Computed values

* MnNaF4 in C2/c: r2SCAN+U net spin moment 0.00 Bohr magnetons per atom
* Cs2AgCuBr6 in I4/mmm: HSEsol calculated E_g^dir 0.41 eV, ρ 4.92 g/cc, E_hull (compound itself excluded from the hull) 20 meV/atom
* HfSi in Fm-3m: DFT (PBE) ρ 8.93 g/cc, E_hull (compound itself excluded from the hull) 251 meV/atom, cohesive energy per atom 6.05 eV atom⁻¹, electronic DOS g(E_F) 0.25 per eV per atom; vs measured: HfSi (FeB type, Pnma): density = 10.27 g/cm³
* MgVB2O6 in R-3: r2SCAN+U rigidity modulus 86 GPa, modulus of elasticity 220 GPa
* CaC2-II in C2/c: DFT (r2SCAN) E_form -0.14 eV atom⁻¹; vs measured: CaC2 (tetragonal, I4/mmm): formation enthalpy = -14.1 kcal/mol, or -0.204 eV/atom
* Li2SiO3 in C2/m: r2SCAN0 calculated E_g^dir 10.89 eV, ρ 3.40 g/cc, E_hull (compound itself excluded from the hull) 65 meV/atom; vs measured: Li2SiO3 (Cmc21): density = 2.52 g/cm³
* Pt2NiFe in P4/mmm: r2SCAN+rVV10 net spin moment 1.29 Bohr magnetons per atom
* rhombohedral double perovskite OsCrSr2O6: PBE+U ρ 6.99 g/cc
* WAg2Se4 in I-42m: DD-r2SCANH with spin-orbit coupling difference between the lowest direct and fundamental band gaps (E_dir − E_g) in DD-r2SCANH 0.32 eV
* InCsBr2 in Cmcm: r2SCAN+rVV10 net spin moment 0.00 Bohr magnetons per atom
* fcc La in Fm-3m: DFT (r2SCAN) ρ 6.25 g/cc, cohesive energy per atom 3.92 eV atom⁻¹, electronic DOS g(E_F) 1.97 per eV per atom; vs measured: density = 6.19 g/cm³ (ccp, 298 K); La (P63/mmc): cohesive energy = 103 kcal/mol
* VKF4 in Cmcm: r2SCAN+U largest atomic magnetic moment 1.50 Bohr magnetons, net magnetization 0.00 T, E(lowest non-FM order) − E(FM) -18 meV per magnetic atom